Calculated properties

GGA-PBEsol gives Mg₃Pt₂Al (Fd3̄m) a cell parameter a of 11.78 angstrom. In the lab, it shows a = 11.802 Å (ordered NiTi2 type).

GGA-PBEsol predicts that GaAlPAs (Cm) (remark: doubtful) has a static ε_r of 12.

GGA-PBEsol gives neutral Al_In in InAlN₂ (I4̄2d) (supercell size: 32 atoms) a mean radial shift ⟨Δr⟩ of the defect's first neighbours (negative if inward) of -0.191 angstrom and a maximum host-atom displacement of 0.194 angstrom.

GGA-PBEsol gives pyrite-type NiS₂(110) (film 5.9 angstroms in thickness) a mean distance to the closest neighbouring atom of 2.110 angstrom, a separation of the film's two opposite outermost atomic planes of 5.625 angstrom and a closest atom–atom distance of 2.058 angstrom.

SCAN predicts that GeSb₂SeTe₃ (R3m) (remark: doubtful: the gap is so narrow that the bands may be inverted) has a reciprocal of the direction-averaged inverse hole effective mass of 0.224 m_0.

GGA-PBE predicts that Sb substituting for Si (site 5 of 6) in Si3CGe2 (P3m1) (5.56% Sb) (remark: doubtful) has a total spin moment m_s of the cell of 0.338 Bohr magnetons and a largest local magnetic moment (spin contribution) of 0.052 Bohr magnetons.

LDA+U predicts that a sheet of pyrochroite H₂MnO₂ (number of layers: 3) (remark: not the ground state) has a cleavage energy E_cl of 0.9 J/m2.

r2SCAN meta-GGA gives a neutral Te vacancy (site 3 of 4) in W3MoS4Te4 (P3m1) (36-atom cell, from the pure elements) (remark: doubtful: it includes the strain energy of another functional's geometry) an energy of formation of 1.9 eV.

DFT-LDA predicts that LiTaO₃ (P4/mbm) has a one-third of the trace of the high-frequency dielectric tensor of 5.505. As measured, LiTaO3 (R3c) has an electronic permittivity of 4.73 (single crystal, at 500 nm, in the basal plane, square of index near 500 nm, not long-wavelength limit).

GGA-PBE predicts that φ-AgIn₂(101) (I4/mcm) (film 6.7 angstroms in thickness) has a vacuum work function of 4.0 eV.

HSE03 predicts that a sheet of PbGeBr₂I₂ (P2/m) (number of layers: 3) has an IP of 6.8 eV.

GGA-PBE gives Sn₂GeSi (P3m1) a N(E) within ~0.4 eV of E_F of 0.149 states/eV per atom.

MACE-MPA-0+D3(BJ) (machine-learned potential) predicts that In3Al3P3Sb2As (P31m) has a formation energy of -0.2 eV atom⁻¹.

GGA-PBEsol predicts that PtNiSi₂(110) (P4mm) (film 9.2 angstroms in thickness) has a surface energy of 0.9 J/m2.

GGA-PBEsol gives neutral V_Ge (site 1 of 2) in Si₂CGe (Pm) (supercell size: 32 atoms) a maximum host-atom displacement of 0.541 angstrom.

GGA-PBEsol predicts that a sheet of Si3H (with Cl for the outermost H) has a CBM depth below vacuum of 4.8 eV.

rev-vdW-DF2 predicts that SnNbS₄ (P3m1) has a cell parameter a of 3.523 angstrom and a c lattice constant of 11.84 angstrom.

GGA-PBE predicts that K2ZnCdO3 (P21) (remark: doubtful: it includes the strain energy of another functional's geometry) has a ΔH_mix relative to K₂Cd₂O₃ (P21/c) and K₂Zn₂O₃ (P21/c) of -1.711 meV/atom.

PET-OMat-S (machine-learned potential) gives TaNbC₂ (R3̄m) a volume of 11 Å^3/atom.

r2SCAN meta-GGA gives Mg_Li in rock-salt LiCl (Fm3̄m) (on 1 of 27 sublattice sites) a ΔE_sub of 3.5 eV.

GGA-PBEsol gives Cd_In in InS (Pnnm) (on 1 of 16 sublattice sites) a ΔE_sub of 0.9 eV.

revPBE gives Ti₂Ni₂SnSi (Pmn2₁) (remark: doubtful: it includes the strain energy of another functional's geometry) a formation energy of -0.5 eV atom⁻¹.

GGA-PBE gives neutral V_O (site 2 of 2) in HfZrGe₂O₈ (I4̄) (24-atom cell, chemical potentials of the pure elements) an energy of formation of 3.8 eV.

PBE+D3 predicts that zinc-blende GaAs (F-43m) has a Hill-averaged shear modulus G_H of 42.82 GPa, a modulus of elasticity (Hill average) of 106.1 GPa, a c11 of 107.3 GPa, a c12 of 48.04 GPa, a c44 of 54.81 GPa and a Poisson's ratio (Hill) of 0.239. When it is measured, the shear modulus is 46.6 GPa, the Young's modulus is 119 GPa (single crystal), the C11 is 118.8 GPa (zinc blende), the C12 is 53.8 GPa (zinc blende, 300 K), the C44 is 59.4 GPa (zincblende, single crystal, pure) and the Poisson's ratio is 0.24.